First-principles data

## gas-phase ligand exchange Al(CH3CH(CH3)O)(CH3)2 + SiH2Cl2 → Al(CH3)2Cl + SiH2ClOCH(CH3)2
ωB97X-D3(BJ) results
newly formed Al–Cl bond distance in product 1: 2.11 angstrom
Mayer bond order of the new Al-Cl bond in the first product: 1.14
Hirshfeld charge of Al in the first product: 0.58 e
r(Si–O) for the bond formed in the second product: 1.63 angstrom
Si–O Mayer bond order in the second product (new bond): 1.21
net charge on Si in the second product from Hirshfeld population analysis: 0.40 e

## product complex for the gas-phase silylation reaction Al(CH₃)₂Cl + SiH₄ → Al(SiH₃)(CH₃)₂ + HCl, singlet
ωB97X-D3(BJ) results
length of the Al–Cl bond that is cleaved in the reaction: 2.66 angstrom
Mayer bond order (MBO) of the Al–Cl bond cleaved during the reaction: 0.28
length of the H–Si bond that is cleaved in the reaction: 2.82 angstrom
Mayer bond order (MBO) of the H–Si bond cleaved during the reaction: 0.02
Al-Si bond distance (bond that forms during the reaction): 2.46 angstrom
Mayer bond order of the new Al–Si bond made by the reaction: 0.84

## the transition state of the gas-phase silylation AlCl3 + SiH2Cl2 → Al(SiHCl2)Cl2 + HCl, singlet path
ωB97X-D3(BJ) results
breaking Al–Cl bond length: 2.31 angstrom
breaking-bond Al-Cl MBO: 0.68
breaking H–Si bond length: 2.02 angstrom
breaking-bond H-Si MBO: 0.23
forming Al–Si bond length: 2.54 angstrom
forming-bond Al-Si Mayer BO: 0.61

## intermediate species in the vapor-phase ligand exchange of SnCl₂ with Al(CH₃)₃ producing Sn(CH₃)Cl and Al(CH₃)₂Cl, singlet, with both the old and the new bonds
ωB97X-D3(BJ) results
Al-Cl bond distance (bond that forms during the reaction): 2.30 angstrom
Mayer bond order of the new Al–Cl bond made by the reaction: 0.61

## gaseous AlCl2(SMe)
PBE0-D3(BJ) results
d_Al-Cl (central atom-ligand bond): 2.077 angstrom
d_Al-S (central atom-ligand bond): 2.150 angstrom
intrinsic atomic orbital charge on the central Al: 0.93 e
net Bader charge on the Al center: 2.34 e

## pre-reaction complex of the gas-phase ligand exchange SiH₂Cl₂ + AlI₃ → SiH₂ClI + AlClI₂, singlet
ωB97X-D3(BJ) results
Al-Cl bond distance (bond that forms during the reaction): 2.44 angstrom
Mayer bond order of the new Al–Cl bond made by the reaction: 0.46

## gaseous AlCl(OH)⁺, singlet, cation of: chloro(hydroxo)aluminium
ωB97X-D3(BJ) results
Al–Cl interatomic distance: 1.994 angstrom
Al–O interatomic distance: 1.590 angstrom
Cl–Al–O interatomic angle: 179 degrees

## gaseous AlCl2(NH3)⁺, singlet, cation of: amminedichloroaluminium
ωB97X-D3(BJ) results
central atom–ligand distance d(Al–Cl): 2.028 angstrom
Al–N interatomic distance: 1.955 angstrom
bond angle ∠(Cl–Al–Cl): 138 degrees
Cl–Al–N interatomic angle: 111 degrees

## intermediate species in the vapor-phase ligand exchange of TaCl₅ with AlH(CH₃)₂ producing TaHCl₄ and Al(CH₃)₂Cl, singlet, with both the old and the new bonds
ωB97X-D3(BJ) results
Al-Cl bond distance (bond that forms during the reaction): 2.28 angstrom
Mayer bond order of the new Al–Cl bond made by the reaction: 0.63

## an intermediate of the gas-phase ligand exchange ZrCl4 + AlI3 → ZrCl3I + AlClI2, singlet, with both the old and the new bonds
ωB97X-D3(BJ) results
Al-Cl bond distance (bond that forms during the reaction): 2.22 angstrom
Mayer bond order of the new Al–Cl bond made by the reaction: 0.75

## reaction of Al(C₂H₅)₃ with HCl to form Al(C₂H₅)₂Cl and C₂H₆ in the gas phase
ωB97X-D3(BJ) results
newly formed Al–Cl bond distance in product 1: 2.11 angstrom
Mayer bond order of the new Al-Cl bond in the first product: 1.14
Hirshfeld charge of Al in the first product: 0.56 e
r(H–C) for the bond formed in the second product: 1.10 angstrom
H–C Mayer bond order in the second product (new bond): 0.98

## gaseous AlCl2(OAc)
PBE0-D3(BJ) results
d_Al-Cl (central atom-ligand bond): 2.082 angstrom
d_Al-O (central atom-ligand bond): 1.872 angstrom
intrinsic atomic orbital charge on the central Al: 1.20 e
net Bader charge on the Al center: 2.47 e